Within r2SCAN, NiBaP [P2<sub>1</sub>/c, no. 14] is found to have an interband ε2 (3 eV) of 8.4 and an interband ε2 (5 eV) of 6.3.
Within r2SCAN, TaNb5Mo6 [Immm] is found to have an interband ε2 (3 eV) of 21 and an interband ε2 (5 eV) of 20.
YZrTe3 [C2/m] was studied in r2SCAN+rVV10, where its interband ε2 (0.5 eV) equals 13, its interband ε2 (0.75 eV) equals 4.0, its interband ε2 (1 eV) equals 5.1, its interband ε2 (1.25 eV) equals 3.5, its interband ε2 (1.5 eV) equals 4.9 and its interband ε2 (2 eV) equals 10.
Within r2SCAN, Sc<sub>5</sub>CSe<sub>5</sub> [C2/m, no. 12] is found to have an interband ε2 (0.5 eV) of 3.3, an interband ε2 (0.75 eV) of 1.3, an interband ε2 (1 eV) of 0.60, an interband ε2 (1.25 eV) of 1.5, an interband ε2 (1.5 eV) of 1.3 and an interband ε2 (2 eV) of 3.9.
Sn<sub>3</sub>Pd<sub>2</sub>RhY<sub>3</sub> [P-62m, no. 189] was studied in r2SCAN, where its interband ε2 (3 eV) equals 18 and its interband ε2 (5 eV) equals 7.7.
Au<sub>6</sub>NbHf [C2/m, no. 12] was studied in r2SCAN, where its interband ε2 (3 eV) equals 12 and its interband ε2 (5 eV) equals 9.9.
SnCuPtNi [F-43m, no. 216] was studied in r2SCAN, where its interband ε2 (3 eV) equals 7.8 and its interband ε2 (5 eV) equals 9.3.
Within r2SCAN, Ti3Ta2Mn3 [Immm] is found to have an interband ε2 (0.5 eV) of 71, an interband ε2 (0.75 eV) of 49, an interband ε2 (1 eV) of 34, an interband ε2 (1.25 eV) of 27, an interband ε2 (1.5 eV) of 21 and an interband ε2 (2 eV) of 19.
SnHf<sub>3</sub>C [Cmcm, no. 63] was studied in r2SCAN, where its interband ε2 (0.5 eV) equals 43, its interband ε2 (0.75 eV) equals 29, its interband ε2 (1 eV) equals 18, its interband ε2 (1.25 eV) equals 15, its interband ε2 (1.5 eV) equals 16 and its interband ε2 (2 eV) equals 16.
Within r2SCAN, CuNi<sub>3</sub>Si<sub>6</sub> [R-3m, no. 166] is found to have an interband ε2 (3 eV) of 16 and an interband ε2 (5 eV) of 10.
Within r2SCAN, Al<sub>4</sub>Ga<sub>3</sub>PdSr<sub>2</sub> [P-4m2, no. 115] is found to have an interband ε2 (3 eV) of 20 and an interband ε2 (5 eV) of 5.8.
In<sub>3</sub>Mg<sub>9</sub>Ba [C2/m, no. 12] was studied in r2SCAN, where its interband ε2 (3 eV) equals 6.9 and its interband ε2 (5 eV) equals 1.7.
Within r2SCAN, Mg4RhPt [C2/m] is found to have an interband ε2 (3 eV) of 11 and an interband ε2 (5 eV) of 4.7.
Within r2SCAN, Sc8C2N3 [C2/m] is found to have an interband ε2 (3 eV) of 6.6 and an interband ε2 (5 eV) of 7.7.
Within r2SCAN, GaRh<sub>4</sub>La<sub>2</sub>P<sub>3</sub> [P-4m2, no. 115] is found to have an interband ε2 (0.5 eV) of 52, an interband ε2 (0.75 eV) of 35, an interband ε2 (1 eV) of 28, an interband ε2 (1.25 eV) of 25, an interband ε2 (1.5 eV) of 19 and an interband ε2 (2 eV) of 14.
Within r2SCAN, HfTiCr4 [F-43m] is found to have an interband ε2 (3 eV) of 19 and an interband ε2 (5 eV) of 8.5.
Within r2SCAN, MgLaCa [P4/nmm, no. 129] is found to have an interband ε2 (0.5 eV) of 80, an interband ε2 (0.75 eV) of 61, an interband ε2 (1 eV) of 39, an interband ε2 (1.25 eV) of 28, an interband ε2 (1.5 eV) of 19 and an interband ε2 (2 eV) of 13.
AlInRh<sub>2</sub> [P4/mmm, no. 123] was studied in r2SCAN, where its interband ε2 (0.5 eV) equals 26, its interband ε2 (0.75 eV) equals 23, its interband ε2 (1 eV) equals 21, its interband ε2 (1.25 eV) equals 20, its interband ε2 (1.5 eV) equals 17 and its interband ε2 (2 eV) equals 15.
Within r2SCAN, CuPdBa<sub>2</sub> [P2<sub>1</sub>/m, no. 11] is found to have an interband ε2 (3 eV) of 10 and an interband ε2 (5 eV) of 2.9.
In<sub>4</sub>MgY<sub>3</sub>Te<sub>8</sub> [R-3m, no. 166] was studied in r2SCAN+rVV10, where its interband ε2 (0.5 eV) equals 6.2, its interband ε2 (0.75 eV) equals 2.1, its interband ε2 (1 eV) equals 1.9, its interband ε2 (1.25 eV) equals 2.0, its interband ε2 (1.5 eV) equals 3.0 and its interband ε2 (2 eV) equals 3.7.
NiAu4Zn5 [P4/mmm] was studied in r2SCAN, where its interband ε2 (0.5 eV) equals 61, its interband ε2 (0.75 eV) equals 37, its interband ε2 (1 eV) equals 16, its interband ε2 (1.25 eV) equals 9.1, its interband ε2 (1.5 eV) equals 8.0 and its interband ε2 (2 eV) equals 11.
Within r2SCAN, La2Ir2Ga3 [C2/m] is found to have an interband ε2 (0.5 eV) of 44, an interband ε2 (0.75 eV) of 36, an interband ε2 (1 eV) of 31, an interband ε2 (1.25 eV) of 24, an interband ε2 (1.5 eV) of 19 and an interband ε2 (2 eV) of 16.
Ba2Ir4Sn3Sb [P-4m2] was studied in r2SCAN, where its interband ε2 (3 eV) equals 9.0 and its interband ε2 (5 eV) equals 6.9.
Au<sub>2</sub>PdLa [Cmcm, no. 63] was studied in r2SCAN, where its interband ε2 (0.5 eV) equals 45, its interband ε2 (0.75 eV) equals 40, its interband ε2 (1 eV) equals 34, its interband ε2 (1.25 eV) equals 22, its interband ε2 (1.5 eV) equals 18 and its interband ε2 (2 eV) equals 15.